compound	space group	system	functional	remark	result
decomposition of CH3OH* into CH2OH* and H* over Ni/Si-terminated NiSi(010) (lattice constants ordered b < a < c)	-	-	rev-vdW-DF2	-	r(C···H) of the scissile bond in the transition structure 1.56 angstrom; TS imaginary mode frequency with a frozen slab (absolute value) 922 cm^-1; net Bader charge of the adsorbate at the transition state -0.33 e; ΔE_ZPE‡ for the forward reaction -0.14 eV
clean Ru(0001)	-	surface Ru atom (bonded to 9 Ru, and to Ru of the adsorbate; level with the adsorbate-free surface's top heavy atom; one of 2 alike) beside reacted RuCp2 (split into C10H9Ru (on Ru) and H (on Ru)), coverage = 0.99/nm2	r2SCAN ΔSCF on r2SCAN+rVV10 geometries	its lab check passed, but had no case like this; other products may be lower	Fermi-referenced Ru 3d5/2 XPS binding energy calibrated to a single measured peak 279.68 eV; binding energy offset of the ruthenium 3d5/2 photoemission peak from the substrate's own peak -0.31 eV; initial-state contribution to the Ru 3d5/2 core-level shift relative to the substrate peak -0.24 eV; final-state term of ΔE_B(Ru 3d5/2) relative to the substrate peak -0.07 eV
Pd adatom on bare GaN(10-10)	-	-	transition-state theory on rev-vdW-DF2 with r2SCAN+rVV10's prefactor	the same calculation in r2SCAN+rVV10 missed its lab check on barriers	adatom hop rate per path along the second-easiest diffusion direction at 25 °C 0.90 s⁻¹; adatom hop rate per path along the second-easiest diffusion direction at 100 °C 280 s⁻¹; adatom hop rate per path along the second-easiest diffusion direction at 250 °C 190000 s⁻¹; adatom hop rate per path along the second-easiest diffusion direction at 400 °C 7e+06 s⁻¹
aqueous equilibrium [WO3(OH)]⁻ + C2H2O4 ⇌ [WO2(C2O4)(OH)(H2O)]⁻	-	ligand, in any protonation state: oxalate	ωB97M-V/SMD//B3LYP-D4 with 12 explicit outer waters plus a DLPNO-CCSD(T) correction found without them	not checked against measurements, and ωB97M-V/SMD's mean absolute error on binding constants is 1.8 log units; a structure keeps a stray imaginary mode	common logarithm of the reaction equilibrium constant at 25 °C 10.5
P adatom on free-standing monolayer 2H-MoTe2	-	-	HSE06	such values missed their lab check	trap level E_t − E_v (2+/1+) -0.29 eV; trap depth E_c − E_t (2+/1+) 1.86 eV; CTL (+2/+1) w.r.t. vacuum -5.51 eV; trap level E_t − E_v (1+/0) 0.18 eV; donor ionization energy (1+/0) 1.39 eV; CTL (+1/0) w.r.t. vacuum -5.03 eV
B-doped wurtzite AlN with B on 4.17% of cation sites	-	σ = 0, single SQS configuration, Al46B2N48	r2SCAN+rVV10	-	open-circuit longitudinal sound velocity along the c axis 11.27 km/s
N absorbed interstitially just under the (110) surface of Rh	-	energetically most favourable site up to 2.15 Å into the slab, at 1.6 N atoms per square nanometre	r2SCAN+rVV10 on rescaled rev-vdW-DF2 geometries	the same calculation in rev-vdW-DF2 missed its lab check on pure metals	absorption energy of N relative to NH3(g) − 3/2 H2(g) (negative = exothermic) 1.55 eV; E_rel with respect to N_ads 0.87 eV
gas-phase reaction [GaH2I]2 → 2 GaH2I	-	-	a collision-limit estimate on r2SCAN-D4//PBE0-D3(BJ)	not checked against measurements	upper-bound log10 k(p→∞) at 200 °C, with k in s⁻¹ 7.2; upper-bound log10 k(p→∞) at 300 °C, with k in s⁻¹ 9.0; upper-bound log10 k(p→∞) at 400 °C, with k in s⁻¹ 10.3
m-hafnium(IV) oxide	-	B_{i}	r2SCAN	-	QTAIM charge of the B atom with the defect in the +3 charge state 2.40 e; QTAIM charge of the B atom with the defect in the +1 charge state 1.12 e; QTAIM charge of the B atom with the defect in the -1 charge state 0.04 e
the gas-phase reaction Ga(NEt2) → Ga(NHEt) + C2H4	-	-	r2SCAN-D4//PBE0-D3(BJ)	not checked against measurements; a lower saddle may have been missed	enthalpy of activation at 298 K (one step) 264.1 kJ mol⁻¹
the gas-phase reaction Ta(CH3)3Cl2 → Ta(CH2)(CH3)Cl2 + CH4	-	-	PBE0-D3(BJ)	not checked against measurements	ΔH_r(T = 298 K) 66.7 kJ mol⁻¹; ΔS_reaction (T = 298 K, P = 1 bar) 155 J/(mol K)
β-trisilicon tetranitride	-	N_{i}, M_tot = 1 μ_B at q = -2, M_tot = 0 μ_B at q = -3, metastable state at q = -3	HSE06	one charge is never the lowest (negative U)	configuration-coordinate difference ΔQ between the q = -2 and q = -3 equilibrium geometries 1.58 amu^½ Å; maximum ionic displacement between the -2 and -3 charge states 0.23 angstrom
In_Ni in δ-Ni2Si(100) (Ni-terminated, 3.8 Å below the surface)	-	b < a < c setting, In relaxes off-site	RPBE on rescaled rev-vdW-DF2 geometries	the same calculation in rev-vdW-DF2 missed its lab check on pure metals; the clean slab may be magnetic; a host atom moved far off its site	In-for-Ni substitutional energy with μ(In) = E(InH3, gas) − (3/2)E(H2, gas) and μ(Ni) = E(FM bulk Ni) per atom 0.91 eV
2×1-reconstructed Si(001) with all other surface sites terminated by Cl	-	reaction SiH2Br2(g) → SiH2Br* + Br* (dissociative adsorption) at the two atoms of one dimer (bare Si and bare Si), simulation cell of area 2.36 nm²	transition-state theory on HSE06-D3(BJ)//r2SCAN+rVV10 with a ωB97M-V cluster correction	r2SCAN+rVV10 missed its lab check on barriers	log10 of the number of barrier crossings per second per free site from the gas at 1 Torr and 600 °C 4.4; log10 of the number of barrier crossings per second per free site from the gas at 1 Torr and 800 °C 3.7; log10 of the number of barrier crossings per second per free site from the gas at 1 Torr and 1000 °C 3.4; base-10 logarithm of the forward reaction rate constant (s⁻¹) from the adsorbed complex at 400 °C 10.7; base-10 logarithm of the forward reaction rate constant (s⁻¹) from the adsorbed complex at 600 °C 11.0; base-10 logarithm of the forward reaction rate constant (s⁻¹) from the adsorbed complex at 800 °C 11.2
C-adsorbed Si-terminated CoSi2(111) surface of the fluorite phase, 1 C atom per cell	-	termination whose next layer down is (Co) at a depth of 0.77 Å, periodic surface cell of 147 Å²	PBEsol + Boltzmann transport	the same calculation in r2SCAN missed its lab check on pure metals	complement of the specularity parameter, 1 - p (0 for specular scattering) 0.543; resistivity increase due to surface scattering times film thickness, per surface, for thick films 10.09 μΩ cm nm; cross section for diffuse scattering per defect 30.6 Å²; Δ(ρd) at 1 defect/nm², relative to the clean surface 5.69 μΩ cm nm
bare RuAl(110) surface	-	C atom (bonded to H and 2 C, and to Ru and Al of the surface; one of 2 alike) of intact adsorbed (benzene)(1,3-cyclohexadiene)ruthenium, coverage = 1.00/nm2	PBEsol ΔSCF on r2SCAN+rVV10 geometries	its lab check passed, but had no case like this; partly dissociated, with a bond stretched by over 18%; at best metastable, as a reacted form is lower	Fermi-referenced C 1s XPS binding energy calibrated to a single measured peak 284.50 eV
polar orthorhombic (Pca21) Hf0.5Zr0.5O2 with Mg on 3.12% of the cation sites and compensating vacancies on 1.56% of the O sites	-	(111) film at -2% biaxial strain, one quasi-random Zr16Hf15MgO63 cell, single domain, axis 1 the long one and 3 along the polarization as counted from fluorite	r2SCAN+rVV10	not checked against measurements	d33,eff of a clamped film along the film normal -3.20 pm/V
2×1-reconstructed Ge(001), otherwise H-terminated	-	reaction Ge2H6(g) → GeH3* + GeH3* (dissociative adsorption) at the two atoms of one dimer (bare Ge and bare Ge), surface supercell of 2.56 nm²	HSE06-D3(BJ)//r2SCAN+rVV10	r2SCAN+rVV10 missed its lab check on barriers; other bonds change too; the product isn't quite the equation's	activation energy of the reverse reaction 1.05 eV
clean W(100)	-	one impact of a neutral 8 eV He atom, normal incidence, impact parameters 0.70 Å to top-layer W and 1.57 Å to W at depth 1.5 Å, slab at 0 K, depth measured from the topmost host atom, positive inward	r2SCAN molecular dynamics	one trajectory, not a mean	E_kin of the projectile at 19.9 fs 6.47 eV; E_kin of the projectile at 23.6 fs 6.72 eV; E_kin of the projectile at 30.6 fs 7.33 eV; E_kin of the projectile at 37.5 fs 7.51 eV; E_kin of the projectile at 44.3 fs 7.61 eV; E_kin of the projectile at 51.1 fs 7.64 eV
antipolar orthorhombic (Pbca) Hf0.5Zr0.5O2 with Ce on 6.25% of the cation sites	-	clamped to the polar phase's (111) plane at -2% biaxial strain, in its own lowest orientation, one quasi-random Hf15Zr15Ce2O64 cell	LDA	not checked against measurements	relative energy (polar Pca2_1 film = 0) -12.1 meV per formula unit
alpha-quartz silicon(IV) oxide	P3221	Si_{i}, ground-state configuration in each charge state	HSE06	a doubtful state; depends on the cell's size; an unsure charge correction; energies and stresses disagree on it; not checked against measurements	relaxation volume (charge state +4, electron reservoir at the VBM) 0.6 Å³; charge-state +4 relaxation volume, Fermi level pinned to the conduction band edge 68.0 Å³
the aqueous cleavage of the Si-O bond of Si(OH)3-OSiH3 (a cluster model of SiO2) by HF with H3O⁺	-	3 further explicit waters, etchant at 1 mol/L, its parts already together, associative path	DLPNO-CCSD(T)/CBS//B3LYP-D4 plus ωB97M-V/SMD solvation	this method missed its lab check	effective activation Gibbs energy at 25 °C (maximum rise above the lowest preceding minimum, reactants included) 70.0 kJ mol⁻¹; base-10 logarithm of the per-bond Eyring rate in s⁻¹ at 25 °C and a pre-associated etchant concentration of 1 mol L⁻¹ 0.5
one Ir atom on freestanding graphene with a single C vacancy surrounded by 3 substitutional N atoms in place of its rim atoms	-	-	HSE06+rVV10 on r2SCAN+rVV10 geometries	not checked against measurements; assumes that the spin changes freely; leaving the opening costs more	through-sheet diffusion barrier from where the atom lands 2.23 eV
tetragonal P42/nmc Hf0.5Zr0.5O2 with Ce substituting 12.5% of the cations	-	in-plane lattice fixed to the polar phase's (111) plane at 0% biaxial strain, most stable orientation of this phase, one Hf14Zr14Ce4O64 special quasirandom structure	r2SCAN+rVV10	the tetragonal cell is distorted, and is tetragonal only on average	average transverse effective charge Z*_T of Ce 5.38 e; average transverse effective charge Z*_T of Hf 5.34 e; average transverse effective charge Z*_T of Zr 5.46 e; average transverse effective charge Z*_T of O -2.70 e
gas-phase reaction As(vinyl)Cl2 → AsCl2 + vinyl	-	-	a collision-limit estimate on PBE0-D3(BJ)	not checked against measurements	upper-bound log10 k(p→∞) at 200 °C, with k in s⁻¹ -12.5; upper-bound log10 k(p→∞) at 300 °C, with k in s⁻¹ -7.0; upper-bound log10 k(p→∞) at 400 °C, with k in s⁻¹ -3.1
SiGe (F-43m) with Al on 3.7% of the Ge sites (8.7×10²⁰ cm⁻³)	-	ordered alloy, periodic array of neutral dopants, at the undoped r2SCAN lattice, no spin-orbit coupling	HSE06 on r2SCAN geometries	not checked against measurements	L-valley energy relative to the conduction band minimum in the undoped host 0.430 eV; doping-induced shift of the L valley relative to the conduction band edge 0.015 eV
gadolinium-doped Al0.83Sc0.17N, rocksalt phase, doping level 4.17% of cation sites	-	σ = 0, single SQS configuration, Al38Sc8Gd2N48	LDA	not checked against measurements	unit-cell parameter a 4.151 angstrom
missing O atom near the interface of amorphous HfO2 with amorphous In2O3	-	site with 2 Hf and 2 In neighbors in amorphous In2O3, 0.3 Å away from interface 2	TASK	one site in one model; shallow levels aren't counted; the defect moves or rebonds away from this site; a lower structure may be missing	stable charge state across the a-In2O3 band gap 2 e
gas-phase ion-pair process e⁻ + IrCl(OH) → IrCl⁺ + OH⁻ + e⁻	-	-	r2SCAN-D4//ωB97X-D3(BJ)	not checked against measurements	minimum energy thermochemically required for the reaction at 0 K 11.42 eV
C2H6(ads) → 2 CH3(ads) on Al3Sc(111) with Al/Sc termination	-	-	r2SCAN+rVV10//rev-vdW-DF2	the same calculation in rev-vdW-DF2 missed its lab check	forward barrier E_a,fwd, referenced to the adsorbed reactant 2.59 eV; TS energy vs. gas-phase reactant 2.28 eV
gaseous SnF2(OH)2	-	name: difluorodihydroxotin	ωB97X-D3(BJ)	-	tin–fluorine distance (centre to ligand) 1.900 angstrom; tin–oxygen distance (centre to ligand) 1.920 angstrom; bond angle ∠(F–Sn–F) 105 deg; smallest ∠(F–Sn–O) 108 deg; maximum F-Sn-O angle 112 deg; bond angle ∠(O–Sn–O) 112 deg
bcc Mo(110)/O (21.4 atoms/nm²)/bcc Mo(110) interface	-	stack given from the bottom upwards, close-packed rows aligned	RPBE	the same calculation in r2SCAN missed its lab check; an idealized interface; the parted faces rebuild; a lower structure may exist	interface-stack work of separation, weakest plane 0.59 J m⁻²